Relaxed structures from a DFT study of Li on Mg's site in MgZn3Se4 (P-43m)

They can include metastable forms and reference structures, such as a clean host or a free molecule. Learned potentials proposed many of the starting structures, and made any amorphous part.

A periodic cell (LiMg5Se24Zn18, charge -1), relaxed in r2SCAN:
48
Lattice="-5.7376 -5.7376 5.7376 -5.7376 5.7376 5.7376 -5.7376 0 -11.4751" pbc="T T T"
Se -7.212 1.467 -7.219
Zn -8.642 2.884 -5.788
Zn -8.651 -2.901 -5.71
Mg -5.748 -0.001 -5.747
Se -10.058 -4.302 -4.302
Se -7.217 -1.471 -4.268
Se -10.015 1.479 -4.269
Zn -11.454 -2.892 -2.901
Zn -5.743 -2.859 -2.86
Zn -8.619 0.007 -2.874
Zn -11.532 2.889 -2.894
Zn -2.848 0.036 -2.841
Se -7.218 -4.269 -1.471
Se -10.018 -1.464 -1.469
Se -4.262 -1.472 -1.468
Se -12.967 1.467 -1.473
Se -7.21 1.473 -1.469
Se -10.017 4.263 -1.479
Zn -8.612 -2.859 -0.001
Mg -11.503 0.002 -0.002
Mg -5.729 0 0
Li -0.012 0 -0.002
Zn -8.613 2.882 0.001
Se -10.014 -4.268 1.465
Se -12.969 -1.474 1.467
Se -7.208 -1.466 1.471
Se -10.017 1.47 1.467
Se -4.264 1.464 1.467
Se -7.214 4.266 1.48
Zn -14.392 0.031 2.838
Zn -2.844 -0.043 2.84
Zn -11.482 -2.854 2.86
Zn -5.769 -2.898 2.903
Zn -8.607 0.005 2.874
Zn -5.696 2.891 2.895
Se -7.173 -4.309 4.302
Se -10.011 -1.469 4.272
Se -4.274 -1.473 4.269
Se -7.214 1.478 4.267
Se -4.316 4.305 4.312
Zn -8.575 -2.905 5.708
Mg -11.484 0.002 5.746
Mg -5.745 0 5.736
Zn -8.588 2.885 5.784
Se -7.214 -1.472 7.204
Se -10.013 1.465 7.216
Se -7.172 4.303 7.163
Zn -8.645 -0.048 8.632

A periodic cell (LiMg5Se24Zn18, charge +1), relaxed in r2SCAN:
48
Lattice="-5.7376 -5.7376 5.7376 -5.7376 5.7376 5.7376 -5.7376 0 -11.4751" pbc="T T T"
Se -7.316 1.465 -7.176
Zn -8.471 -2.932 -5.914
Mg -5.751 -0.013 -5.768
Mg -11.459 -0.003 -5.694
Zn -8.48 2.938 -5.571
Se -7.238 -1.517 -4.327
Se -4.262 1.403 -4.29
Se -9.975 1.507 -4.304
Zn -11.401 3.005 -2.989
Zn -5.737 -2.859 -2.898
Zn -8.587 0.009 -2.938
Zn -2.89 0.009 -2.813
Zn -14.285 0.229 -2.813
Zn -5.629 2.746 -2.788
Zn -11.868 -2.551 -2.556
Se -12.684 1.534 -1.555
Se -7.22 -4.268 -1.529
Se -9.97 -1.527 -1.546
Se -4.289 -1.487 -1.466
Se -7.219 1.431 -1.463
Se -9.967 4.344 -1.536
Se -15.472 -0.853 -0.852
Zn -8.638 2.894 -0.068
Zn -8.614 -2.926 0.006
Mg -11.347 0.007 -0.016
Mg -5.746 -0.034 0
Li -0.433 0.019 0.013
Se -15.448 0.876 0.87
Se -7.254 4.301 1.444
Se -12.668 -1.54 1.516
Se -7.246 -1.474 1.452
Se -1.55 -1.451 1.496
Se -9.964 1.499 1.47
Se -4.31 1.476 1.517
Zn -6.156 2.544 2.583
Zn -14.159 -0.127 2.793
Zn -5.831 -2.874 2.9
Zn -2.967 -0.082 2.899
Zn -8.644 -0.043 2.876
Se -7.279 -4.238 4.277
Se -10.028 -1.47 4.308
Se -4.325 -1.527 4.326
Se -7.274 1.426 4.347
Zn -8.65 -2.883 5.728
Mg -11.492 0.02 5.725
Zn -8.669 2.894 5.811
Se -7.331 -1.394 7.235
Se -10.078 1.48 7.248

A periodic cell (LiMg5Se24Zn18, net moment 1 μB), relaxed in r2SCAN:
48
Lattice="-5.7376 -5.7376 5.7376 -5.7376 5.7376 5.7376 -5.7376 0 -11.4751" pbc="T T T"
Se -7.196 -1.44 -10.002
Se -7.224 1.474 -7.206
Zn -8.638 2.903 -5.766
Zn -8.648 -2.909 -5.741
Mg -5.757 -0.007 -5.741
Se -10.033 -4.301 -4.278
Se -7.233 -1.49 -4.272
Se -10.008 1.485 -4.267
Zn -11.48 -2.896 -2.894
Zn -5.743 -2.869 -2.869
Zn -8.619 -0.004 -2.875
Zn -2.853 0.031 -2.854
Zn -11.491 2.892 -2.881
Zn -5.741 2.869 -2.872
Se -7.22 -4.271 -1.473
Se -10.018 -1.478 -1.479
Se -4.271 -1.467 -1.476
Se -12.958 1.47 -1.482
Se -7.21 1.46 -1.471
Se -10.009 4.264 -1.462
Se -15.768 -1.417 -1.435
Zn -8.619 -2.869 0.001
Mg -11.49 -0.001 -0.004
Mg -5.734 -0.002 0.011
Zn -8.604 2.867 0.003
Se -10.019 -4.273 1.464
Se -12.954 -1.471 1.472
Se -7.218 -1.473 1.471
Se -10.014 1.468 1.466
Se -4.265 1.479 1.475
Se -7.213 4.271 1.476
Zn -5.77 -2.895 2.891
Zn -14.37 0.001 2.853
Zn -8.611 0.006 2.873
Zn -2.865 -0.014 2.861
Zn -5.708 2.907 2.889
Se -7.182 -4.304 4.297
Se -10.007 -1.473 4.268
Se -4.287 -1.475 4.27
Se -7.21 1.491 4.264
Zn -8.581 -2.898 5.709
Mg -11.474 -0.001 5.741
Mg -5.746 0.015 5.738
Li -5.785 5.712 5.707
Zn -8.584 2.904 5.754
Se -7.212 -1.474 7.198
Se -10.006 1.479 7.211
Zn -8.626 -0.027 8.615

A periodic cell (LiMg5Se24Zn18, charge +2, net moment 1 μB), relaxed in r2SCAN with forces of up to 0.12 eV/Å left:
48
Lattice="-5.7376 -5.7376 5.7376 -5.7376 5.7376 5.7376 -5.7376 0 -11.4751" pbc="T T T"
Se -7.334 1.466 -7.155
Zn -8.497 -2.932 -5.892
Mg -5.751 -0.014 -5.76
Mg -11.454 -0.009 -5.687
Zn -8.502 2.958 -5.583
Se -7.247 -1.521 -4.322
Se -9.973 1.511 -4.289
Zn -8.586 0.007 -2.933
Zn -11.374 2.991 -2.948
Zn -2.892 -0.026 -2.826
Zn -14.304 0.213 -2.794
Zn -5.653 2.744 -2.797
Zn -11.886 -2.541 -2.541
Se -9.961 -1.537 -1.552
Se -7.226 -4.264 -1.53
Se -4.287 -1.492 -1.465
Se -7.224 1.432 -1.469
Se -12.712 1.529 -1.537
Se -9.951 4.348 -1.528
Se -15.502 -0.852 -0.852
Zn -8.631 2.891 -0.068
Zn -8.611 -2.924 0.002
Mg -11.335 -0.004 -0.023
Mg -5.743 -0.02 -0.005
Li -0.511 0.013 0.012
Se -15.467 0.865 0.863
Se -7.255 -1.46 1.436
Se -7.252 4.306 1.434
Se -9.988 -4.324 1.461
Se -12.684 -1.531 1.513
Se -1.566 -1.5 1.544
Se -9.966 1.513 1.471
Se -4.301 1.48 1.516
Zn -6.165 2.533 2.578
Zn -14.161 -0.107 2.79
Zn -11.484 2.871 2.839
Zn -5.829 -2.849 2.859
Zn -2.969 -0.052 2.905
Zn -8.657 -0.047 2.862
Se -7.305 -4.198 4.246
Se -10.037 -1.472 4.284
Se -4.325 -1.537 4.307
Se -7.291 1.407 4.348
Zn -8.661 -2.856 5.746
Mg -11.488 0.031 5.712
Zn -8.669 2.878 5.794
Se -7.346 -1.381 7.235
Se -10.076 1.48 7.254

A periodic cell (LiMg11Se48Zn36, charge -1), relaxed in r2SCAN:
96
Lattice="5.7376 11.4751 5.7376 5.7376 5.7376 -11.4751 -5.7376 11.4751 -5.7376" pbc="T T T"
Se 1.427 18.648 -15.783
Zn 2.827 17.249 -14.383
Zn 2.874 22.955 -14.336
Se 1.469 15.744 -12.951
Se 4.269 12.939 -12.942
Zn 2.861 14.348 -11.482
Mg 0.002 17.211 -11.486
Zn 2.873 20.085 -11.484
Se 4.267 10 -10.005
Se 1.466 12.944 -10.006
Se -1.468 15.745 -10.01
Se 4.269 15.742 -10.005
Se 1.47 18.684 -10.008
Se 4.266 21.483 -10.005
Zn 5.768 8.571 -8.64
Zn 2.872 11.468 -8.613
Zn -0.011 14.335 -8.601
Zn 5.747 14.348 -8.599
Zn 2.869 17.213 -8.605
Zn 5.745 20.087 -8.607
Zn 2.868 22.958 -8.604
Zn 5.705 25.852 -8.642
Se 4.27 7.204 -7.211
Se 1.464 10.007 -7.204
Se 7.206 10.005 -7.21
Se -1.476 12.942 -7.203
Se 4.268 12.944 -7.205
Se 1.465 15.744 -7.207
Se 7.213 15.744 -7.206
Se 4.272 18.68 -7.208
Se 1.471 21.477 -7.204
Se 7.21 21.48 -7.206
Se 4.27 24.42 -7.207
Zn 8.642 20.045 -5.771
Zn 2.872 8.597 -5.746
Mg -0.013 11.473 -5.734
Mg 5.744 11.474 -5.739
Zn -2.905 14.308 -5.703
Zn 2.867 14.346 -5.736
Zn 8.644 14.378 -5.705
Mg -0.004 17.211 -5.729
Mg 5.748 17.208 -5.737
Li 11.472 17.205 -5.739
Zn 2.875 20.078 -5.727
Mg 5.735 22.945 -5.741
Se 1.466 7.207 -4.269
Se -1.478 10.007 -4.266
Se 4.267 10.007 -4.271
Se 1.466 12.946 -4.266
Se 7.206 12.945 -4.271
Se -1.475 15.743 -4.267
Se 4.271 15.739 -4.266
Se 10.04 15.777 -4.302
Se 1.466 18.683 -4.268
Se 7.212 18.679 -4.274
Se 4.269 21.481 -4.265
Zn 2.86 5.73 -2.864
Zn -0.009 8.611 -2.874
Zn 5.737 8.608 -2.868
Zn 2.868 11.475 -2.867
Zn -0.01 14.348 -2.863
Zn 5.747 14.341 -2.862
Zn 2.87 17.22 -2.869
Zn 8.64 17.179 -2.904
Zn 5.739 20.071 -2.877
Zn 0.032 20.116 -2.831
Zn 2.834 22.916 -2.834
Se 1.469 4.262 -1.469
Se 4.269 7.206 -1.468
Se 1.469 10.004 -1.467
Se -1.472 12.939 -1.47
Se 4.266 12.942 -1.465
Se 1.47 15.745 -1.471
Se 7.21 15.744 -1.468
Se -1.467 18.686 -1.466
Se 4.267 18.683 -1.467
Se 1.434 21.515 -1.435
Mg -0.002 5.722 0
Zn 2.875 8.61 0.011
Mg 0 11.478 0.002
Mg 5.738 11.471 0.011
Zn 2.867 14.349 0.008
Zn 8.597 14.333 0.002
Mg -0.002 17.218 -0.002
Mg 5.733 17.208 -0.002
Zn 2.832 20.115 -0.031
Se 1.465 7.202 1.466
Se 4.269 10.006 1.476
Se 1.468 12.943 1.469
Se 7.202 12.94 1.476
Se 4.269 15.743 1.473
Se 1.463 18.686 1.463
Zn 2.903 11.51 2.904
Zn 5.704 14.308 2.905
Zn 2.858 17.215 2.859
Se 4.305 12.906 4.305

A periodic cell (LiMg11Se48Zn36, charge +1), relaxed in r2SCAN:
96
Lattice="5.7376 11.4751 5.7376 5.7376 5.7376 -11.4751 -5.7376 11.4751 -5.7376" pbc="T T T"
Zn -0.023 14.371 -14.337
Se 1.524 15.751 -12.984
Se 4.203 24.381 -12.88
Zn 2.951 14.377 -11.513
Mg 0.098 17.233 -11.496
Zn 2.896 20.066 -11.462
Mg -0.023 11.502 -11.43
Se 4.251 10.042 -10.068
Se 1.551 12.974 -10.066
Se -1.388 15.78 -10.042
Se 4.306 15.781 -10.01
Se 1.506 18.702 -9.987
Se 7.169 18.717 -10.022
Se 4.265 21.518 -10.025
Zn 0.194 14.476 -8.705
Zn 0.019 8.642 -8.586
Zn 2.897 11.539 -8.612
Zn 5.76 14.383 -8.606
Zn 2.954 17.277 -8.59
Zn 8.557 17.307 -8.562
Zn 0.029 20.088 -8.584
Zn 5.742 20.138 -8.608
Zn 2.881 22.983 -8.6
Zn -2.712 11.69 -8.537
Zn 5.361 8.903 -8.317
Se -1.16 13.051 -7.275
Se 4.25 7.151 -7.186
Se 1.551 10.01 -7.217
Se 7.205 9.972 -7.228
Se 4.313 12.97 -7.2
Se 1.578 15.811 -7.191
Se 7.204 15.774 -7.192
Se 9.976 18.744 -7.232
Se 4.298 18.754 -7.166
Se 1.481 21.509 -7.199
Se 7.179 21.549 -7.201
Se 4.27 24.439 -7.186
Se -3.947 10.643 -6.591
Zn -2.703 14.309 -5.904
Zn 8.561 20.079 -5.798
Zn 2.885 2.906 -5.727
Mg -0.018 5.791 -5.724
Zn 2.888 8.602 -5.69
Mg 0.138 11.498 -5.728
Mg 5.758 11.485 -5.725
Zn 2.938 14.381 -5.714
Zn 8.559 14.397 -5.667
Mg 0.037 17.188 -5.722
Mg 5.749 17.247 -5.716
Li 11.058 17.235 -5.737
Zn 2.868 20.146 -5.722
Zn -2.724 8.68 -5.549
Se -3.952 12.364 -4.867
Se 4.305 10.007 -4.254
Se -1.483 15.708 -4.277
Se 7.207 18.716 -4.252
Se 1.546 7.156 -4.247
Se -1.176 9.949 -4.189
Se 1.55 12.98 -4.235
Se 7.182 12.95 -4.243
Se 9.979 15.73 -4.235
Se 4.295 15.793 -4.222
Se 1.472 18.716 -4.218
Se 4.229 21.526 -4.187
Zn -0.377 19.784 -3.136
Zn -0.021 2.895 -2.861
Zn 2.958 5.712 -2.853
Zn -2.856 5.767 -2.858
Zn -2.708 11.325 -2.922
Zn 0.032 14.35 -2.868
Zn 8.565 17.165 -2.895
Zn 0.175 8.523 -2.766
Zn 2.937 11.493 -2.836
Zn 5.742 14.36 -2.826
Zn 2.884 17.223 -2.802
Se 1.529 4.248 -1.476
Se -1.401 7.189 -1.456
Se -1.494 12.949 -1.528
Se 1.474 15.75 -1.451
Se 4.316 7.211 -1.436
Se 1.544 10.036 -1.424
Se 4.303 12.958 -1.414
Se 7.184 15.77 -1.426
Se 4.239 18.768 -1.435
Mg 0.086 5.733 -0.003
Zn 2.915 8.629 0.011
Mg 0.001 11.504 -0.036
Mg 5.808 11.51 0.039
Zn 2.883 14.357 0.031
Mg 0.051 17.237 0.026
Se 1.502 7.237 1.476
Se 4.258 10.09 1.494
Se 7.25 12.99 1.516
Se 4.27 15.785 1.472
Se 1.495 18.738 1.484
Zn 2.846 5.717 2.84

A periodic cell (LiMg5Se24Zn18, charge +1), relaxed in HSE06 with forces of up to 0.12 eV/Å left:
48
Lattice="-5.7376 -5.7376 5.7376 -5.7376 5.7376 5.7376 -5.7376 0 -11.4751" pbc="T T T"
Se -7.317 1.459 -7.18
Zn -8.476 -2.929 -5.906
Mg -5.75 -0.015 -5.769
Mg -11.457 -0.006 -5.691
Zn -8.482 2.937 -5.58
Se -7.235 -1.516 -4.324
Se -4.263 1.4 -4.29
Se -9.974 1.515 -4.304
Zn -11.405 3.002 -2.98
Zn -8.588 0.011 -2.944
Zn -2.89 0.013 -2.808
Zn -14.288 0.221 -2.814
Zn -5.632 2.75 -2.792
Zn -11.859 -2.554 -2.559
Se -7.22 -4.266 -1.527
Se -9.957 -1.524 -1.543
Se -4.294 -1.487 -1.471
Se -7.222 1.432 -1.469
Se -12.699 1.526 -1.545
Se -9.958 4.343 -1.535
Se -15.473 -0.838 -0.839
Zn -8.634 2.893 -0.067
Zn -8.611 -2.932 0.006
Mg -11.345 0.005 -0.018
Mg -5.749 -0.031 0
Li -0.436 0.021 0.019
Se -15.444 0.856 0.853
Se -7.258 4.31 1.445
Se -12.678 -1.533 1.51
Se -7.25 -1.474 1.452
Se -1.542 -1.45 1.492
Se -9.96 1.499 1.469
Se -4.303 1.473 1.515
Zn -6.152 2.547 2.587
Zn -14.159 -0.121 2.797
Zn -11.474 2.873 2.838
Zn -5.833 -2.876 2.898
Zn -2.966 -0.088 2.895
Zn -8.644 -0.04 2.877
Se -7.272 -4.242 4.286
Se -10.03 -1.464 4.303
Se -4.325 -1.533 4.323
Se -7.279 1.427 4.359
Zn -8.653 -2.88 5.723
Mg -11.493 0.025 5.723
Zn -8.676 2.902 5.81
Se -7.333 -1.397 7.23
Se -10.074 1.479 7.25

A periodic cell (LiMg5Se24Zn18, net moment 1 μB), relaxed in HSE06 with forces of up to 0.12 eV/Å left:
48
Lattice="-5.7376 -5.7376 5.7376 -5.7376 5.7376 5.7376 -5.7376 0 -11.4751" pbc="T T T"
Se -7.196 -1.437 -9.986
Se -7.221 1.472 -7.198
Zn -8.65 -2.909 -5.752
Zn -8.635 2.903 -5.763
Mg -5.758 -0.008 -5.735
Se -10.037 -4.312 -4.269
Se -7.239 -1.497 -4.273
Se -10.009 1.476 -4.276
Zn -11.494 -2.895 -2.893
Zn -5.739 -2.871 -2.867
Zn -8.619 -0.001 -2.875
Zn -2.852 0.033 -2.855
Zn -11.473 2.887 -2.882
Zn -5.739 2.869 -2.87
Se -7.218 -4.271 -1.471
Se -10.021 -1.484 -1.484
Se -4.275 -1.461 -1.473
Se -12.956 1.473 -1.487
Se -7.209 1.459 -1.471
Se -10.013 4.267 -1.455
Se -15.771 -1.412 -1.427
Zn -8.62 -2.872 0.004
Mg -11.482 -0.001 -0.007
Mg -5.737 0.004 0.012
Zn -8.6 2.868 0.005
Se -10.025 -4.276 1.462
Se -12.946 -1.468 1.465
Se -7.215 -1.471 1.466
Se -10.014 1.467 1.463
Se -4.27 1.483 1.474
Se -7.208 4.278 1.472
Zn -5.782 -2.901 2.89
Zn -14.359 -0.011 2.861
Zn -8.611 0.003 2.872
Zn -2.872 0 2.867
Zn -5.714 2.911 2.889
Se -7.18 -4.312 4.308
Se -10.011 -1.466 4.272
Se -4.291 -1.478 4.265
Se -7.204 1.488 4.267
Zn -8.584 -2.896 5.705
Mg -11.473 0.003 5.741
Mg -5.747 0.013 5.734
Zn -8.581 2.905 5.742
Li -5.786 5.709 5.701
Se -7.209 -1.47 7.19
Se -10.002 1.486 7.214
Zn -8.623 -0.033 8.612

A periodic cell (LiMg5Se24Zn18, charge -1), relaxed in HSE06:
48
Lattice="-5.7376 -5.7376 5.7376 -5.7376 5.7376 5.7376 -5.7376 0 -11.4751" pbc="T T T"
Se -7.216 1.469 -7.214
Zn -8.645 2.89 -5.784
Zn -8.654 -2.903 -5.713
Mg -5.75 0.003 -5.749
Se -10.056 -4.31 -4.31
Se -7.215 -1.468 -4.275
Se -10.016 1.473 -4.271
Zn -11.456 -2.902 -2.906
Zn -5.746 -2.86 -2.861
Zn -8.619 0.004 -2.876
Zn -11.528 2.89 -2.899
Zn -2.841 0.033 -2.837
Se -7.215 -4.274 -1.468
Se -10.023 -1.464 -1.469
Se -4.268 -1.469 -1.467
Se -12.961 1.469 -1.471
Se -7.208 1.468 -1.467
Se -10.019 4.266 -1.474
Zn -8.614 -2.862 -0.002
Mg -11.501 0.004 -0.003
Mg -5.729 0.002 0.006
Li -0.013 -0.001 -0.002
Zn -8.613 2.879 -0.001
Se -10.014 -4.272 1.467
Se -12.963 -1.467 1.466
Se -7.207 -1.468 1.469
Se -10.019 1.468 1.467
Se -4.267 1.471 1.471
Se -7.212 4.266 1.474
Zn -14.392 0.031 2.836
Zn -2.843 -0.041 2.836
Zn -11.483 -2.857 2.859
Zn -5.767 -2.902 2.905
Zn -8.606 0.003 2.875
Zn -5.7 2.892 2.896
Se -7.172 -4.308 4.306
Se -10.013 -1.468 4.273
Se -4.275 -1.466 4.268
Se -7.211 1.475 4.269
Se -4.321 4.308 4.311
Zn -8.574 -2.904 5.71
Mg -11.481 0.001 5.748
Mg -5.746 -0.003 5.737
Zn -8.583 2.889 5.781
Se -7.215 -1.469 7.208
Se -10.013 1.468 7.21
Se -7.17 4.306 7.162
Zn -8.646 -0.042 8.635

A periodic cell (LiMg5Se24Zn18, net moment 1 μB), relaxed in HSE06:
48
Lattice="-5.7376 -5.7376 5.7376 -5.7376 5.7376 5.7376 -5.7376 0 -11.4751" pbc="T T T"
Se -7.23 1.48 -7.234
Zn -8.651 -2.885 -5.716
Mg -5.761 0.009 -5.735
Zn -8.587 2.839 -5.673
Se -10.039 -4.332 -4.334
Se -7.228 -1.465 -4.273
Se -10.034 1.475 -4.252
Zn -11.441 -2.915 -2.92
Zn -5.762 -2.855 -2.859
Zn -8.624 -0.007 -2.865
Zn -11.527 2.912 -2.885
Zn -5.753 2.866 -2.861
Zn -2.89 0.043 -2.837
Se -7.222 -4.27 -1.464
Se -10.025 -1.483 -1.479
Se -4.296 -1.447 -1.457
Se -12.956 1.482 -1.466
Se -7.235 1.477 -1.463
Se -10.035 4.285 -1.475
Zn -8.618 -2.864 0.001
Mg -11.492 -0.007 -0.013
Mg -5.763 0.019 0.019
Li -0.091 0.035 0.049
Zn -8.65 2.875 -0.006
Se -1.452 -1.44 1.423
Se -10.03 -4.259 1.466
Se -12.955 -1.457 1.487
Se -7.228 -1.462 1.478
Se -10.039 1.472 1.472
Se -4.265 1.497 1.497
Se -7.258 4.288 1.466
Zn -2.864 -0.052 2.849
Zn -5.854 2.85 2.845
Zn -5.785 -2.884 2.903
Zn -14.386 0.035 2.859
Zn -8.64 -0.004 2.87
Se -4.189 4.174 4.167
Se -7.177 -4.321 4.29
Se -10.022 -1.477 4.278
Se -4.288 -1.472 4.27
Se -7.256 1.473 4.29
Zn -8.583 -2.902 5.696
Mg -11.492 -0.004 5.741
Mg -5.746 0.007 5.728
Zn -8.631 2.911 5.776
Se -7.212 -1.489 7.198
Se -10.04 1.476 7.212
Zn -8.578 0.054 8.563

A periodic cell (LiMg5Se24Zn18, charge +2, net moment 1 μB), relaxed in HSE06:
48
Lattice="-5.7376 -5.7376 5.7376 -5.7376 5.7376 5.7376 -5.7376 0 -11.4751" pbc="T T T"
Se -7.317 1.465 -7.162
Zn -8.497 -2.927 -5.886
Mg -5.748 -0.009 -5.757
Mg -11.457 -0.007 -5.692
Zn -8.503 2.941 -5.58
Se -7.241 -1.512 -4.324
Se -9.981 1.501 -4.292
Zn -8.587 0.006 -2.93
Zn -11.366 2.991 -2.948
Zn -2.887 -0.035 -2.834
Zn -14.309 0.207 -2.806
Zn -5.655 2.745 -2.797
Zn -11.861 -2.564 -2.559
Se -7.22 -4.266 -1.527
Se -9.967 -1.531 -1.548
Se -4.287 -1.487 -1.463
Se -7.223 1.431 -1.467
Se -12.718 1.526 -1.538
Se -9.958 4.359 -1.526
Se -15.514 -0.852 -0.845
Zn -8.63 2.897 -0.073
Zn -8.612 -2.923 -0.004
Mg -11.328 0.004 -0.019
Mg -5.749 -0.024 -0.007
Li -0.518 0.004 0.014
Se -15.49 0.86 0.856
Se -7.259 -1.456 1.435
Se -7.236 4.304 1.438
Se -9.985 -4.323 1.463
Se -12.685 -1.526 1.499
Se -1.577 -1.501 1.55
Se -9.959 1.516 1.469
Se -4.309 1.477 1.509
Zn -6.148 2.549 2.595
Zn -14.162 -0.108 2.793
Zn -11.483 2.87 2.835
Zn -5.842 -2.846 2.856
Zn -8.657 -0.044 2.868
Zn -2.976 -0.038 2.91
Se -7.308 -4.203 4.264
Se -10.037 -1.474 4.288
Se -4.33 -1.543 4.307
Se -7.276 1.414 4.346
Mg -11.487 0.028 5.71
Zn -8.664 -2.845 5.76
Zn -8.671 2.873 5.786
Se -7.324 -1.388 7.239
Se -10.085 1.484 7.254

A periodic cell (LiMg5Se24Zn18, charge +1), relaxed in DD-RSH-CAM with forces of up to 0.14 eV/Å left:
48
Lattice="-5.7376 -5.7376 5.7376 -5.7376 5.7376 5.7376 -5.7376 0 -11.4751" pbc="T T T"
Se -7.306 1.448 -7.178
Zn -8.478 -2.93 -5.906
Mg -5.753 -0.014 -5.769
Mg -11.46 -0.008 -5.691
Zn -8.486 2.933 -5.582
Se -7.227 -1.508 -4.333
Se -4.271 1.39 -4.301
Se -9.985 1.501 -4.313
Zn -11.403 3.002 -2.981
Zn -8.586 0.01 -2.943
Zn -2.889 0.011 -2.809
Zn -14.293 0.221 -2.818
Zn -5.629 2.748 -2.791
Zn -11.84 -2.574 -2.58
Se -7.211 -4.271 -1.517
Se -9.959 -1.517 -1.536
Se -4.303 -1.479 -1.463
Se -7.215 1.424 -1.457
Se -12.688 1.513 -1.537
Se -9.969 4.357 -1.527
Se -15.493 -0.832 -0.833
Zn -8.634 2.899 -0.067
Zn -8.61 -2.93 0.008
Mg -11.337 0.006 -0.017
Mg -5.746 -0.032 0
Li -0.447 0.02 0.018
Se -15.466 0.85 0.848
Se -7.242 -1.462 1.444
Se -7.246 4.321 1.438
Se -12.668 -1.525 1.498
Se -1.539 -1.445 1.487
Se -9.961 1.493 1.464
Se -4.309 1.465 1.506
Zn -6.138 2.564 2.603
Zn -14.16 -0.118 2.796
Zn -11.474 2.874 2.837
Zn -5.833 -2.874 2.897
Zn -2.968 -0.087 2.898
Zn -8.644 -0.041 2.883
Se -7.267 -4.247 4.291
Se -10.039 -1.456 4.315
Se -4.336 -1.526 4.335
Se -7.268 1.421 4.37
Zn -8.653 -2.88 5.727
Mg -11.495 0.026 5.722
Zn -8.676 2.9 5.809
Se -7.322 -1.393 7.221
Se -10.086 1.471 7.239

A periodic cell (LiMg5Se24Zn18, net moment 1 μB), relaxed in DD-RSH-CAM:
48
Lattice="-5.7376 -5.7376 5.7376 -5.7376 5.7376 5.7376 -5.7376 0 -11.4751" pbc="T T T"
Se -7.171 -1.416 -9.97
Se -7.224 1.456 -7.177
Zn -8.647 -2.913 -5.795
Zn -8.636 2.908 -5.758
Mg -5.763 -0.017 -5.729
Se -10.048 -4.323 -4.253
Se -7.246 -1.511 -4.29
Se -10.013 1.467 -4.284
Zn -11.535 -2.888 -2.877
Zn -8.619 -0.002 -2.879
Zn -2.849 0.036 -2.852
Zn -11.45 2.879 -2.871
Se -7.207 -4.28 -1.46
Se -10.034 -1.481 -1.485
Se -4.285 -1.448 -1.468
Se -7.203 1.449 -1.467
Se -12.939 1.45 -1.489
Se -15.775 -1.395 -1.411
Se -10.012 4.268 -1.436
Zn -8.625 -2.874 0.003
Mg -11.476 -0.003 -0.007
Mg -5.738 0.005 0.014
Zn -8.587 2.866 0.015
Se -10.035 -4.288 1.456
Se -12.933 -1.461 1.458
Se -7.212 -1.465 1.454
Se -10.018 1.458 1.455
Se -4.285 1.479 1.468
Se -7.193 4.297 1.466
Zn -11.473 -2.868 2.871
Zn -5.788 -2.907 2.88
Zn -14.339 -0.033 2.882
Zn -8.607 0.003 2.874
Zn -2.89 0.013 2.876
Zn -11.474 2.864 2.871
Zn -5.712 2.923 2.891
Se -7.175 -4.31 4.315
Se -10.019 -1.452 4.278
Se -4.312 -1.471 4.271
Se -7.192 1.489 4.272
Zn -8.594 -2.896 5.702
Mg -11.463 0.013 5.744
Mg -5.75 0.014 5.737
Zn -8.576 2.916 5.726
Li -5.793 5.709 5.656
Se -7.207 -1.464 7.177
Se -9.997 1.49 7.198
Zn -8.628 -0.039 8.602

A periodic cell (LiMg5Se24Zn18, charge -1), relaxed in DD-RSH-CAM:
48
Lattice="-5.7376 -5.7376 5.7376 -5.7376 5.7376 5.7376 -5.7376 0 -11.4751" pbc="T T T"
Se -7.202 1.457 -7.21
Zn -8.642 2.883 -5.788
Zn -8.651 -2.902 -5.71
Mg -5.749 -0.001 -5.747
Se -10.068 -4.312 -4.312
Se -7.208 -1.461 -4.278
Se -10.025 1.469 -4.279
Zn -11.454 -2.892 -2.901
Zn -5.743 -2.86 -2.861
Zn -8.619 0.006 -2.875
Zn -11.531 2.889 -2.895
Zn -2.848 0.035 -2.841
Se -7.208 -4.279 -1.461
Se -10.029 -1.453 -1.459
Se -4.272 -1.461 -1.457
Se -12.956 1.457 -1.464
Se -7.199 1.464 -1.459
Se -10.027 4.274 -1.469
Zn -8.612 -2.86 -0.002
Mg -11.503 0.003 -0.001
Mg -5.729 0.001 0
Li -0.013 0 -0.001
Zn -8.613 2.881 0
Se -10.023 -4.277 1.455
Se -12.959 -1.464 1.457
Se -7.198 -1.456 1.461
Se -10.026 1.461 1.457
Se -4.273 1.455 1.458
Se -7.204 4.276 1.47
Zn -14.392 0.03 2.838
Zn -2.844 -0.044 2.839
Zn -11.482 -2.855 2.86
Zn -5.769 -2.898 2.903
Zn -8.607 0.004 2.874
Zn -5.695 2.891 2.894
Se -7.163 -4.319 4.312
Se -10.021 -1.458 4.283
Se -4.285 -1.462 4.279
Se -7.203 1.468 4.276
Se -4.326 4.316 4.322
Zn -8.575 -2.905 5.707
Mg -11.484 0.002 5.747
Mg -5.745 0 5.736
Zn -8.588 2.884 5.784
Se -7.204 -1.463 7.194
Se -10.023 1.455 7.206
Se -7.162 4.313 7.153
Zn -8.645 -0.048 8.632
